Calculated properties

amorphous InGaZnO4 quenched at 270 K/ps, O atom (bonded to 3 Ga; 2.93 Å from the defect) at an O vacancy holding two H (charge +2; as one H on metal and a hydroxyl; the missing O was bonded to 2 Ga and 1 Zn; nearest metals Ga at 1.8 Å, Zn at 1.9 Å, Ga at 2.4 Å, In at 2.8 Å and Zn at 3.6 Å)
functional: r²SCAN
remark: such values missed their lab check; a learned potential made the glass; includes a lasting rearrangement of the glass
quadrupole coupling C_Q of ¹⁷O: 6.51 MHz
field-gradient asymmetry η: 0.10

layered hexagonal Al0.75Sc0.25N doped with 8.33 cat% Y, held flat, clamped to the wurtzite phase's (0001) plane at -1% biaxial strain, one quasi-random Al32Sc12Y4N48 cell
functional: GGA-PBEsol
remark: not checked against measurements
energy relative to the wurtzite film: 296.4 meV per formula unit

the gas-phase oxidative addition Ru(chd)(CO)2 + H2O → RuH(chd)(OH)(CO)2, chd: 1,3-cyclohexadiene
functional: ωB97X-V
remark: a species has a lower, rearranged form
Hirshfeld charge on the Ru in the product: 0.32 e

bare TiN(100) surface, tricarbonyl(cycloheptatriene)molybdenum adsorbed, 1.16 nm² cell
functional: r2SCAN+rVV10
remark: not checked against measurements; the adsorbed molecule has a nearly broken bond
molecular adsorption energy (negative if bound): -2.32 eV

amorphous GaZnO_x (Ga/Zn = 1/2), O atom (bonded to 4 Zn; 3.73 Å from the defect) at an O vacancy holding one H (charge -1; as H on metal; the missing O was bonded to 2 Ga and 1 Zn; nearest metals Zn at 1.6 Å, Ga at 1.8 Å, Zn at 3.0 Å, Ga at 3.2 Å and Zn at 3.3 Å)
functional: HSE06 on r2SCAN geometries
remark: such values missed their lab check; a learned potential made the glass; metals trap two of the electrons, and in HSE06 such forms are almost never as stable as charge +1
quadrupole coupling C_Q of ¹⁷O: -2.00 MHz

gas-phase atomization of ZrO to Zr + O
functional: r2SCAN-D4//ωB97X-D3(BJ)
remark: not checked against measurements; a ground state's spin is unsure; an atom's spin-orbit lowering may be too small
bond dissociation energy at 0 K: 7.95 eV

monoclinic (P21/c) Hf0.5Zr0.5O2 with La on 6.25% of the cation sites, compensating vacancies on 1.56% of the O sites and uncompensated vacancies on 3.12% of the O sites, stress-free, one quasi-random Hf15Zr15La2O61 cell
functional: HSE
remark: not checked against measurements
shortest edge of the pseudocubic cell: 5.148 Å
middle edge of the pseudocubic cell: 5.224 Å
longest edge of the pseudocubic cell: 5.316 Å

β-phase Si3N4 (0001) surface with areal densities of 6.0 NH2/nm² and 6.0 NH/nm², band of the wag of NH2 bonded to Hf and Si (mixed with the twist of NH2 bonded to Hf and Si; the higher in wavenumber of 2 such; one mode per cell) at the reacting site after the step N-HfCl3* + NH3 → N-HfCl2(NH2)* + HCl (earlier: HfCl4 binds at N-H and loses Cl as HCl), 1.5 nm² cell
functional: r2SCAN+rVV10
remark: the product may have lower forms
share of the named motion in the band: 71 %

gas-phase proton-transfer reaction MoOF4 + CH3OH → MoO(CH3O)F3 + HF
functional: ωB97X-D3(BJ)
Mo-F distance (reacting bond in the first reactant): 1.84 Å
Mo-F Mayer bond order (reacting bond in the first reactant): 0.90
Hirshfeld charge on the Mo in the first reactant: 1.13 e
H-O distance (reacting bond in the second reactant): 0.96 Å
H-O Mayer bond order (reacting bond in the second reactant): 0.98

gas-phase reaction Ga(SiH3)Cl2 → GaCl2 + SiH3
functional: a collision-limit estimate on ωB97M-V//PBE0-D3(BJ)
remark: not checked against measurements
log10 of an upper bound on the high-pressure rate constant in s⁻¹ (200 °C): -14.4
log10 of an upper bound on the high-pressure rate constant in s⁻¹ (300 °C): -8.8
log10 of an upper bound on the high-pressure rate constant in s⁻¹ (400 °C): -5.0

GaN, Mn-for-Ga substitution (Mn_{Ga}), charge -1, spin 5/2, about C3v symmetry, nucleus: Ga with 4 N at 1.95 Å, 5.18 Å from the atom with the most spin
functional: HSE
remark: the isotropic part lacks core polarization
isotropic ⁶⁹Ga hyperfine coupling a: 1.83 MHz
axial ⁶⁹Ga hyperfine coupling b (A∥ = a + 2b): 0.24 MHz

beta-Ga2O3 (space group C2/m), C-for-O substitution (C_{O}), on the O site with 3 Ga neighbours at a mean 1.87 Å, net spin 1 μB at charge +5 and 0 μB at charge +4
functional: HSE
remark: it has rearranged away from the named sites; the same atoms are lower as another defect; an unsure charge correction; one vibration describes it poorly; the host also self-traps holes; such barriers missed their lab check, and real ones can be far lower
classical capture barrier from the configuration-coordinate curves (hole capture at charge +4): 0.19 eV
Marcus capture barrier (hole capture at charge +4): 0.22 eV

hydroxylated monoclinic ZrO2(-111), with 4.5 bridging OH per nm², band of the bend of OH bonded to two Zr (one mode per cell) at the reacting site before the step O-H* + SiMe3(NMe2) → O-SiMe3* + HNMe2, 1.3 nm² cell
functional: r2SCAN+rVV10
remark: not checked against measurements
infrared intensity (per cell, field normal to the surface): 6.4 km/mol

fragmentation of surface-bound MoO(NH3)Cl3 into surface-bound MoOCl3 and NH3 on the (001) face of beta-Mo2N terminated by molybdenum and nitrogen
functional: optB88-vdW//rev-vdW-DF2
remark: this method puts whole depositions too far uphill; the program warned about an electronic state
reaction energy (each species adsorbed separately): -0.12 eV

the reaction acac* + HCOOH* → Hacac* + HCOO* on Rh(111), Hacac: acetylacetone (enol), acac: acetylacetonate
functional: rev-vdW-DF2
remark: not checked against measurements
reaction energy (each species adsorbed separately): -0.51 eV

the reaction Co(iPr-amd)* + O* → Co(CH3CH(CH2)NC(CH3)NCH(CH3)CH3)* + OH* on Co(0001), iPr-amd: N,N'-diisopropylacetamidinate
functional: harmonic transition-state theory on optB88-vdW//rev-vdW-DF2
remark: the same calculation in rev-vdW-DF2 missed its lab check on barriers
log10 of the forward rate constant in s⁻¹ (200 °C, per site at unit coverages): -3.3
log10 of the forward rate constant in s⁻¹ (300 °C, per site at unit coverages): -0.5
log10 of the forward rate constant in s⁻¹ (400 °C, per site at unit coverages): 1.4
log10 of the backward rate constant in s⁻¹ (300 °C, per site at unit coverages): 2.3

substitutional N on the O site in amorphous In-Zn-O (In:Zn = 1:1), at an O site originally bonded to In at 2.10 Å, In at 2.14 Å, In at 2.17 Å, In at 2.18 Å
functional: r²SCAN
remark: a learned potential made the glass; not checked against measurements, and a related check on crystals missed; a single hole may be bound too weakly; one site in one model
effective correlation energy U: -0.70 eV

BN (space group F-43m), B self-interstitial (B_{i}), charge 0, spin 1/2, about C2v symmetry, nucleus: B with 4 N at 1.52 to 1.57 Å, 4.51 Å from the atom with the most spin, mean of 4 alike
functional: HSE
quadrupole coupling eQVzz/h of ¹¹B: 0.23 MHz
field-gradient asymmetry η: 0.66
net spin on the atom (in its Voronoi cell): 0.005 electrons
net s spin on the atom (in its PAW sphere): 0.001 electrons
net p spin on the atom (in its PAW sphere): 0.003 electrons

amorphous GaZnO_x (Ga/Zn = 1/5), Zn atom (bonded to 4 O at 1.93 to 2.06 Å) (the lower in coupling of 2 such), defect-free, quenched sample 1
functional: r²SCAN
remark: such values missed their lab check; a learned potential made the glass
quadrupole coupling C_Q of ⁶⁷Zn: -14.9 MHz
field-gradient asymmetry η: 0.40

W-site Sn in amorphous WN, mean over sites
functional: PBEsol on r2SCAN geometries
remark: not checked against measurements; a learned potential made the glass; only 2 sites gave a value; sites were chosen for an easy hop of the host's atom
binding energy to a neighbouring W vacancy (positive if they attract): 0.50 eV
activation energy of the vacancy hop relative to W's own (barrier difference less binding): -1.40 eV

SiI on Si-terminated tetragonal WSi2(112)
functional: RPBE//rev-vdW-DF2
remark: the same calculation in rev-vdW-DF2 missed its lab check
formation energy (against SiH4(g), HI(g) and H2(g)): -0.73 eV

an O vacancy with added F near the interface of amorphous HfO2 on amorphous InGaZnO4, 6.3 Å into the amorphous InGaZnO4 from interface 1
functional: HISS
remark: one site in one model; not checked against measurements
binding energy (positive if bound) relative to a free F atom (charge +1 before and after): 6.06 eV

gaseous GeF3(NH2), name: aminotrifluorogermane
functional: ωB97M-V without VV10//ωB97X-D3(BJ)
remark: not checked against measurements
mean static electronic polarizability: 5.41 Å³

an isolated pair of neutral Li and Ag atoms, lowest electronic state found, relative to the separate atoms
functional: scalar-relativistic LDA
remark: not checked against measurements
interaction energy (0.8 Å apart): 66.84 eV
interaction energy (0.9 Å apart): 41.36 eV
interaction energy (1 Å apart): 25.49 eV
interaction energy (1.1 Å apart): 15.63 eV
interaction energy (1.2 Å apart): 9.464 eV
interaction energy (1.3 Å apart): 5.532 eV

two-atom system of uncharged Nb and Ta in free space, lowest electronic state found, relative to the separate atoms
functional: scalar-relativistic Hartree-Fock
remark: not checked against measurements; lacks spin-orbit coupling, which matters here
interaction energy (1.8 Å apart): 4.560 eV
interaction energy (2 Å apart): 1.924 eV

gas-phase ion-pair formation e⁻ + RuMeF2 → RuF2⁻ + CH3⁺ + e⁻
functional: PBE0-D3(BJ)//ωB97X-D3(BJ)
remark: not checked against measurements
thermochemical threshold energy at 0 K: 10.18 eV

the gas-phase ion-pair formation e⁻ + AlEtCl2 → AlCl2⁻ + C2H5⁺ + e⁻
functional: PBE0-D3(BJ)//ωB97X-D3(BJ)
remark: not checked against measurements
thermochemical threshold energy at 0 K: 9.11 eV

the Σ41 (338)[1-10] symmetric tilt grain boundary in bcc W
functional: r²SCAN
remark: not checked against measurements
work of separation to the crystal's plain, relaxed faces: 5.41 J/m²
work of cleaving the perfect crystal on the boundary's planes: 7.89 J/m²

bare monoclinic-phase HfO2 (-111) substrate, surface Hf atom (bonded to 6 O, and to C of the adsorbate; 0.8 Å below the adsorbate-free surface's top heavy atom) beside intact adsorbed GaMe3, coverage 0.76 per nm²
functional: r2SCAN ΔSCF on r2SCAN+rVV10 geometries
remark: its lab check passed, but had no case like this; its calibration, in a metal, may not carry over; less sure for a transition metal in a compound
core-level Hf 4f7/2 binding energy (from the vacuum level of the adsorbate-free surface, calibrated to one measured line): 21.64 eV

methylated a-SiO2 (SiOCH model) with 2.8 Si-CH3 and 1.4 OH per nm², pentakis(dimethylamido)tantalum adsorbed on a full inhibitor layer of (dimethylamino)trimethylsilane (bound by SiMe3(NMe2) + H* → SiC3H9* + C2H7N; 0.7 per nm²), 1.45 nm² cell, gas at 10 Pa
functional: transition-state theory on HSE06-D3(BJ)//r2SCAN+rVV10
remark: not checked against measurements; one patch of a glass that a learned potential made; the slab may have a lower form; with estimated vibrations
log10 of the equilibrium fractional coverage by the intact molecule, ignoring reactions (250 °C): -8.0

gas-phase dissociative electron attachment e⁻ + BCl(NMe2) → B(NMe2) + Cl⁻
functional: PBE0-D3(BJ)//ωB97X-D3(BJ)
remark: not checked against measurements
thermochemical threshold energy at 0 K: 0.51 eV

one Sb atom on free-standing monolayer 1H-TaS2 with one Ta vacancy
functional: rev-vdW-DF2
remark: not checked against measurements; leaving the opening costs more
barrier to pass through the sheet from its deepest site: 1.23 eV